Simulation summary

Q: What does HSE06 on r2SCAN geometries give for an O atom (neighbours Ga at 1.91 Å (which has 3 O), Zn at 1.92 Å (4 O), Zn at 1.94 Å (3 O), Zn at 2.09 Å (4 O); 2.81 Å from the defect) at an O vacancy (charge +1; the missing O was bonded to 1 In, 1 Ga and 1 Zn; nearest metals Ga at 1.6 Å, Zn at 2.4 Å, In at 3.3 Å, Zn at 3.3 Å and Zn at 3.4 Å) in low-density amorphous InGaZnO₄ (5.24 g/cm³) (remark: not checked against measurements; a learned potential made the glass; this form is never the stable one in HSE06)?
A: The ¹⁷O a_iso is -71.3 MHz, the ¹⁷O hyperfine principal value (smallest in magnitude) is -58.1 MHz, the principal value of A(¹⁷O) with the second-largest magnitude is -58.6 MHz and the largest-magnitude principal component of the oxygen-17 hyperfine interaction is -97.3 MHz.